Calculated properties

Crystal	Space group	Case	Theory	Remark	Heat of formation [eV per atom]	experiment
monoclinic Sr4CrFeO6	C2/m	-	PBEsol	not the ground state; doubtful: it includes the strain energy of another functional's geometry	-2.55	-
trigonal MgPb2S3	P-3m1	-	r2SCAN	-	-0.96	-
tetragonal MnFeCo2	I-4m2	-	HSE06	doubtful: the cell isn't fully relaxed	-0.06	-
orthorhombic In2MnTeO8	Cmmm	-	r2SCAN+rVV10	-	-1.66	-
monoclinic Hf2Zr2Se3STe4	Cm	-	r2SCAN+D3(BJ)	-	-1.30	-
cubic Hf12IrPt3	Fm-3	-	r2SCAN-L	doubtful: it includes the strain energy of another functional's geometry	-0.48	-
hexagonal Cs2NaAs	P63/mmc	-	HSE06	-	-0.37	-
cubic TiTaFeCo	F-43m	-	vdW-DF2	doubtful: it includes the strain energy of another functional's geometry	-0.22	-
tetragonal Mg5Pt3	I4/mcm	-	N12	doubtful: it includes the strain energy of another functional's geometry	-0.58	-
trigonal Mg2Ti4CN	P-3m1	-	LDA	doubtful: it includes the strain energy of another functional's geometry	-0.84	-
tetragonal MnAu4Ag	P4/mmm	-	HSE06	not the ground state; doubtful: it includes the strain energy of another functional's geometry	-0.17	-
hexagonal SrMgZn	P-6m2	-	r2SCAN	-	-0.09	-
hexagonal LaB8	P6/mmm	-	MACE-MPA-0 (machine-learned potential)	-	0.44	-
orthorhombic TaNb2W2Mo	Cmmm	-	r2SCAN	-	-0.06	-
tetragonal Ca4PS2Cl	I4/mmm	-	SevenNet-0 (machine-learned potential)	-	-1.90	-
monoclinic TiCrP8	C2	-	AM05	doubtful: it includes the strain energy of another functional's geometry	-0.39	-
Ba2Sr6Ca	C2/m	-	PBEsol	-	0.01	-
monoclinic RuTlOCl4	C2/m	-	r2SCAN	doubtful: it includes the strain energy of another functional's geometry	-0.91	-
monoclinic Hf2NbTe6	C2/m	-	BEEF-vdW	-	-0.63	-
hexagonal Mg4In3	P63/m	-	LDA	doubtful: it includes the strain energy of another functional's geometry	-0.10	-
orthorhombic Ba2LaRu6Sb6	Fmmm	-	r2SCAN	-	-0.54	-
tetragonal Mg5ZnO6	P-4m2	-	SevenNet-0 (machine-learned potential)	-	-2.40	-
monoclinic Ba2Al3GaSe8	Pm	-	r2SCAN	-	-1.47	-
cubic BaB6	Pm-3m	-	HSE06	doubtful: it includes the strain energy of another functional's geometry	-0.46	formation enthalpy = -79.6 kcal/mol (298 K)
cubic Pd5O8	F-43m	-	WC	doubtful: it includes the strain energy of another functional's geometry	-0.30	-
tetragonal Ag3Cu7	P4/mmm	-	LDA	doubtful: it includes the strain energy of another functional's geometry	0.05	-
monoclinic Hf5S5Se3Te2	Cm	two-dimensional structure, layer count 1	LDA	doubtful: it includes the strain energy of another functional's geometry	-1.40	-
monoclinic YMn3Al2Ga2O12	C2/m	-	r2SCAN+rVV10	not the ground state	-2.68	-
tetragonal LaCu2InGe	P4/nmm	-	PBEsol	-	-0.50	-
PrFe2Si2	I4/mmm	-	PBEsol	-	-0.72	-
trigonal Ni2Al2Se5	P-3m1	-	r2SCAN	not the ground state; doubtful: it includes the strain energy of another functional's geometry	-0.61	-
tetragonal Ba2SrLu2O5Te	I4/mmm	-	PBEsol	-	-2.99	-